Simulation summary

r2SCAN on r2SCAN+rVV10 geometries gives a surface N atom (bonded to 2 Si, and to Ga of the adsorbate; 1.4 Å below the adsorbate-free surface's top heavy atom) beside the adsorbed product of the step N-GaMe2* + NH3 → N-GaMe(NH2)* + CH4 (earlier: GaMe3 binds at N-H and loses Me as CH4) on (0001) surface of β-Si3N4 with NH2 and NH coverages of 6.0 and 6.0 nm⁻² (areal coverage of 0.67 per square nanometer) (remark: the product may have lower forms) a ground-state partial charge on N from Bader analysis of -2.13 e and a N Bader charge (core-hole state, incl. hole charge) of -1.62 e.